* HfMnRhGe (space group F-43m): r2SCAN mean electron effective mass 1.84 m_e
* rhombohedral Ga7As6Sb (space group R3m, rhombohedral): TASK mean electron effective mass 0.06 m_e
* AlSnSb (space group P-3m1): r2SCAN mean electron effective mass 0.18 m_e
* Al4ZrGeS10 (space group Amm2): r2SCAN (remark: doubtful) mean electron effective mass 0.91 m_e